Calculated properties

HSE06 hybrid DFT run on Ni3AuSn2 [P-3m1] finished: theoretical bandgap energy = 0.00 eV